Calculated properties

1. CdPtF6 in R-3, neutral Cd-on-Pt antisite, 32-atom cell, from the pure elements: DFT (PBE) (remark: doubtful: it includes the strain energy of another functional's geometry) energy of formation 0.9 eV
2. monoclinic Cu₂In₂S₃Se in C2, neutral Se-on-S antisite defect (site 1 of 2), 32-atom supercell, referenced to the pure elements: DFT (PBEsol) energy of formation 0.3 eV
3. monoclinic GeSi₂N₄ in P2₁/m, neutral Ge vacancy, 28-atom supercell, referenced to the pure elements: AM05 (remark: doubtful: it includes the strain energy of another functional's geometry) energy of formation 8.9 eV
4. cubic PdHf₂ in Fm3̄m, neutral O at an interstitial site, 24-atom supercell, Hf-rich conditions: r²SCAN+D3(BJ) energy of formation -3.5 eV